Calculated properties

| formula | symmetry | system | method | specific surface energy [J/m²] |
|---|---|---|---|---|
| barium palladium antimonide (Ba$_4$PdSb$_2$) | I$\bar{4}$2d, tetragonal | (213) facet | r²SCAN | 0.50 |